Calculated properties

- gas-phase ligand-exchange reaction Ta(CH3)2I3 + Al(CH3)3 → Ta(CH3)3I2 + Al(CH3)2I: PW6B95-D3(BJ)//ωB97X-D3(BJ) (remark: not checked against measurements) reaction enthalpy at 298 K -13.3 kJ/mol
- the gas-phase protolysis HfHCl3 + H2 → HfH2Cl2 + HCl: PW6B95-D3(BJ)//ωB97X-D3(BJ) (remark: the same calculation in ωB97M-V missed its lab check on transition metals' reaction enthalpies) reaction enthalpy at 298 K 202.3 kJ/mol
- protolytic elimination of HCl from WH2Cl3 + H2 to form WH3Cl2 in the gas phase: PW6B95-D3(BJ)//ωB97X-D3(BJ) (remark: the same calculation in ωB97M-V missed its lab check on transition metals' reaction enthalpies; a structure keeps a stray imaginary mode; strong spin-orbit coupling is left out) reaction enthalpy at 298 K 99.0 kJ/mol
- gas-phase oxidative addition Ru(chd)(CO)2 + H2S → RuH(chd)(SH)(CO)2, chd: 1,3-cyclohexadiene: PBE0-D3(BJ)//ωB97X-D3(BJ) (remark: the same calculation in ωB97M-V missed its lab check on transition metals' reaction enthalpies; a species has a lower, rearranged form; the path may end in a higher isomer of the product) reaction enthalpy at 298 K -73.0 kJ/mol
- formation of Pt(SiHCl2)Cl(CO)2 from PtCl2(CO)2 and SiHCl via gas-phase insertion: r2SCAN-D4//ωB97X-D3(BJ) (remark: the same calculation in ωB97M-V missed its lab check on transition metals' reaction enthalpies) reaction enthalpy at 298 K -317.9 kJ/mol
- the gas-phase oxidative addition RhH(CO)3 + Cl2 → RhHCl2(CO)3: PW6B95-D3(BJ)//ωB97X-D3(BJ) (remark: the same calculation in ωB97M-V missed its lab check on transition metals' reaction enthalpies; the path may end in a higher isomer of the product) reaction enthalpy at 298 K -198.0 kJ/mol
- the gas-phase ligand exchange Ni(CH2CHCH2)Cp + SiH2I2 → NiCpI + SiH2ICH2CHCH2: CCSD(T)//ωB97X-D3(BJ) (remark: not checked against measurements; a large T1 diagnostic) reaction enthalpy at 298 K 25.8 kJ/mol
- protolytic elimination of HCl from ScClF2 + HF to form ScF3 in the gas phase: PW6B95-D3(BJ)//ωB97X-D3(BJ) (remark: the same calculation in ωB97M-V missed its lab check on transition metals' reaction enthalpies) reaction enthalpy at 298 K -15.2 kJ/mol
- gas-phase ligand exchange Cu(P(CH3)3)(acac) + Si2H6 → CuH(P(CH3)3) + CH3C(O)CHC(CH3)OSiH2SiH3, acac: acetylacetonate: ωB97M-V//ωB97X-D3(BJ) (remark: not checked against measurements) reaction enthalpy at 298 K 82.7 kJ/mol, Gibbs energy of reaction at 100 °C and 1 bar 81.8 kJ/mol, Gibbs energy of reaction at 200 °C and 1 bar 81.0 kJ/mol, Gibbs energy of reaction at 300 °C and 1 bar 80.2 kJ/mol, Gibbs energy of reaction at 400 °C and 1 bar 79.2 kJ/mol
- the gas-phase protolysis Ti(N(CH3)2)3Cp + HCl → Ti(N(CH3)2)3Cl + CpH: r2SCAN-D4//ωB97X-D3(BJ) (remark: the same calculation in ωB97M-V missed its lab check on transition metals' reaction enthalpies) reaction enthalpy at 298 K -59.6 kJ/mol
- the gas-phase abstraction Al(CH3CH(CH3)O)(CH3)2 + Br → Al(CH3C(CH3)O)(CH3)2 + HBr: PW6B95-D3(BJ)//ωB97X-D3(BJ) reaction enthalpy at 298 K 14.2 kJ/mol
- protonolysis channel of the gas-phase MoI4 + CH3CH(CH3)OH reaction leading to Mo(CH3CH(CH3)O)I3 + HI: r2SCAN-D4//ωB97X-D3(BJ) (remark: the same calculation in ωB97M-V missed its lab check on transition metals' reaction enthalpies) reaction enthalpy at 298 K 13.5 kJ/mol